1. C1 Sn2 (P3m1): PBEsol volume 20.2 Å³/atom